DFT results

As measured, Pd (fcc, Fm-3m) has a vacancy formation energy of 1.85 eV.
Q: What does SevenNet-l3i5 (machine-learned potential) give for a neutral monovacancy (VPd) in Pd (palladium) (27-atom supercell, referenced to the pure elements)?
A: The E<sub>form</sub> is 1.00 eV.

Q: What does r²SCAN give for a neutral vacant Al site (VAl) in monoclinic In<sub>3</sub>Al<sub>2</sub>GaN<sub>6</sub> in Cm, No. 8 (36-atom supercell, referenced to the pure elements) (remark: doubtful: it includes the strain energy of another functional's geometry)?
A: The E<sub>form</sub> is 8.91 eV.

Q: What does r²SCAN+rVV10 give for a neutral Ti interstitial in 1T-TiS2 in P-3m1 (under +1.5% of biaxial strain in the (0001) plane, 27-atom cell, Ti-rich) (remark: doubtful: it includes the strain energy of another functional's geometry)?
A: The E<sub>form</sub> is -2.79 eV.

Q: What does PBE+rVV10L give for a neutral vacant Ca site (VCa) (site 1 of 3) in rhombohedral alite (C3S) (27-atom supercell, referenced to the pure elements) (remark: doubtful: it includes the strain energy of another functional's geometry)?
A: The E<sub>form</sub> is 7.76 eV.

Q: What does PET-OMat-S+D3(BJ) (machine-learned potential) give for a neutral vacant Ge site (VGe) in α-quartz germanium oxide in P3<sub>2</sub>21, No. 154 (27-atom cell, Ge-rich growth conditions)?
A: The E<sub>form</sub> is 11.70 eV.

Q: What does GGA-PBEsol give for neutral antisite As on the P sublattice (AsP) in CuPt-ordered GaP<sub>0.5</sub>As<sub>0.5</sub> (28-atom supercell, referenced to the pure elements)?
A: The E<sub>form</sub> is 0.12 eV.

Q: What does SevenNet-l3i5+D3(BJ) (machine-learned potential) give for a neutral vacant As site (VAs) (next to 1 Al and 3 Ga) in monoclinic ordered Ga<sub>0.2</sub>Al<sub>0.8</sub>P<sub>0.6</sub>As<sub>0.4</sub> in Cm, No. 8 (30-atom supercell, referenced to the pure elements)?
A: The E<sub>form</sub> is 2.76 eV.

Task: estimate the PET-OMat-S+D3(BJ) (machine-learned potential) result for a neutral vacant Ga site (VGa) in GaN (gallium(III) nitride) (36-atom cell, N-rich growth conditions).
Answer: E<sub>form</sub> 6.42 eV

Q: What does SevenNet-0 (machine-learned potential) give for neutral antisite Si on the Te sublattice (SiTe) in rhombohedral CrSiTe<sub>3</sub> (chromium silicon tritelluride) in R-3, No. 148 (30-atom supercell, referenced to the pure elements) (remark: doubtful: it includes the strain energy of another functional's geometry)?
A: The E<sub>form</sub> is 1.71 eV.

Q: What does LDA give for a neutral vacant K site (VK) in trigonal K<sub>2</sub>As<sub>2</sub>SnS<sub>6</sub> in P-3, No. 147 (33-atom supercell, referenced to the pure elements) (remark: doubtful: it includes the strain energy of another functional's geometry)?
A: The E<sub>form</sub> is 3.51 eV.

Task: estimate the r²SCAN result for a neutral vacant O site (VO) (site 5 of 5) in monoclinic YScSi<sub>2</sub>O<sub>7</sub> in C2/m, No. 12 (44-atom supercell, referenced to the pure elements).
Answer: E<sub>form</sub> 6.23 eV

Task: estimate the PBE+D4 result for neutral antisite In on the Ga sublattice (InGa) (site 2 of 3) in trigonal InGa<sub>3</sub>Al<sub>2</sub>N<sub>6</sub> in P3m1, No. 156 (36-atom supercell, referenced to the pure elements) (remark: doubtful: it includes the strain energy of another functional's geometry).
Answer: E<sub>form</sub> 1.64 eV

Task: estimate the GGA-PBE result for a neutral vacant B site (VB) in tetragonal Zn<sub>3</sub>BN<sub>3</sub> in P4/mmm, No. 123 (28-atom supercell, referenced to the pure elements).
Answer: E<sub>form</sub> 4.32 eV

Q: What does r²SCAN give for a neutral O interstitial in LiSiNO in Pca21 (32-atom cell, from the pure elements) (remark: doubtful: it includes the strain energy of another functional's geometry)?
A: The E<sub>form</sub> is 1.32 eV.

Q: What does GGA-PBEsol give for a neutral Si vacancy (next to 1 Mo, 5 Si and 4 W) in W2MoGeSi5 in Cm (27-atom cell, from the pure elements)?
A: The E<sub>form</sub> is 3.07 eV.

Task: estimate the PBE+D3(BJ) result for a neutral vacant Te site (VTe) (site 2 of 2) in trigonal ordered GaTe<sub>0.5</sub>Se<sub>0.5</sub> in P3m1, No. 156 (32-atom supercell, referenced to the pure elements).
Answer: E<sub>form</sub> 2.28 eV

Q: What does PBE+D3(BJ) give for neutral antisite Ga on the In sublattice (GaIn) in trigonal ordered In<sub>0.25</sub>Ga<sub>0.75</sub>Se<sub>0.75</sub>S<sub>0.25</sub> in P3m1, No. 156 (32-atom supercell, referenced to the pure elements)?
A: The E<sub>form</sub> is -0.33 eV.

Task: estimate the WC result for neutral antisite As on the Li sublattice (AsLi) in tetragonal LiCoAs in P4/nmm, No. 129 (24-atom supercell, referenced to the pure elements) (remark: doubtful: it includes the strain energy of another functional's geometry).
Answer: E<sub>form</sub> 1.81 eV

Q: What does GGA-PBEsol give for neutral antisite Ga on the Y sublattice (GaY) in hexagonal YGa<sub>2</sub> in P6/mmm, No. 191 (24-atom cell, Ga-rich growth conditions) (remark: doubtful: it includes the strain energy of another functional's geometry)?
A: The E<sub>form</sub> is 1.47 eV.

Q: What does GGA-PBEsol give for neutral antisite Cu on the Te sublattice (CuTe) in tetragonal CuBiOTe in P4/nmm, No. 129 (32-atom supercell, referenced to the pure elements)?
A: The E<sub>form</sub> is 2.44 eV.

Task: estimate the PBEsol+D3 result for neutral antisite In on the P sublattice (InP) (site 2 of 4) in rhombohedral ordered In<sub>0.75</sub>Ga<sub>0.25</sub>P in R3m, No. 160 (32-atom supercell, referenced to the pure elements) (remark: doubtful: it includes the strain energy of another functional's geometry).
Answer: E<sub>form</sub> 2.13 eV

Task: estimate the PET-OMAD-S (machine-learned potential) result for neutral antisite Se on the Mo sublattice (SeMo) in trigonal TiMoSe<sub>2</sub>Te<sub>2</sub> in P3m1, No. 156 (24-atom supercell, referenced to the pure elements) (remark: doubtful: it includes the strain energy of another functional's geometry).
Answer: E<sub>form</sub> 3.60 eV

Q: What does GGA-PBEsol give for a neutral vacant Ga site (VGa) (site 3 of 4) in monoclinic ordered In<sub>0.2</sub>Ga<sub>0.8</sub>Sb in Cm, No. 8 (30-atom supercell, referenced to the pure elements)?
A: The E<sub>form</sub> is 1.91 eV.

Task: estimate the GGA-PBEsol result for a neutral Zr-on-Cu antisite in ZrAgCu4 in F-43m (24-atom cell, from the pure elements).
Answer: E<sub>form</sub> 1.67 eV

Task: estimate the PET-OMat-S (machine-learned potential) result for a neutral Ga vacancy (6-fold site) in Mg2Ga3AlO8 in Imm2 (28-atom cell, from the pure elements).
Answer: E<sub>form</sub> 8.45 eV

Q: What does MACE-MPA-0+D3(BJ) (machine-learned potential) give for neutral antisite W on the Mo sublattice (WMo) in monoclinic ordered W<sub>0.5</sub>Mo<sub>0.5</sub>S<sub>2</sub> in Pm, No. 6 (36-atom supercell, referenced to the pure elements)?
A: The E<sub>form</sub> is 0.07 eV.

Task: estimate the SevenNet-l3i5 (machine-learned potential) result for a neutral interstitial Cu atom (Cu<sub>i</sub>) in tetragonal ordered Hf<sub>0.25</sub>Zr<sub>0.25</sub>Ti<sub>0.5</sub>O<sub>2</sub> in I-4, No. 82 (24-atom supercell, referenced to the pure elements).
Answer: E<sub>form</sub> 3.79 eV

Task: estimate the vdW-DF-cx result for a neutral vacant Mo site (VMo) (site 2 of 2) in orthorhombic TaWMo<sub>2</sub>S<sub>8</sub> in Pmm2, No. 25 (24-atom supercell, referenced to the pure elements) (remark: doubtful: it includes the strain energy of another functional's geometry).
Answer: E<sub>form</sub> 6.82 eV

Task: estimate the SCAN result for a neutral vacant vanadium site (Va<sub>V</sub>) in monoclinic VPO<sub>5</sub> (vanadium oxyphosphate) in C2/m, No. 12 (28-atom supercell, referenced to the pure elements) (remark: doubtful: it includes the strain energy of another functional's geometry).
Answer: E<sub>form</sub> 12.89 eV

Q: What does GGA-PBE give for a neutral vacant Al site (VAl) in cubic Mo<sub>6</sub>AlSi in Pm-3, No. 200 (32-atom supercell, referenced to the pure elements)?
A: The E<sub>form</sub> is 3.41 eV.

Q: What does PW91 give for a neutral C interstitial (C<sub>i</sub>) in monoclinic SnSi<sub>5</sub>C<sub>6</sub> in Cm, No. 8 (24-atom supercell, referenced to the pure elements) (remark: doubtful: it includes the strain energy of another functional's geometry)?
A: The E<sub>form</sub> is 5.36 eV.

Q: What does GGA-PBEsol give for a neutral vacant Al site (VAl) in trigonal InGaAlAs<sub>3</sub> in P3m1, No. 156 (24-atom supercell, referenced to the pure elements) (remark: doubtful)?
A: The E<sub>form</sub> is 3.42 eV.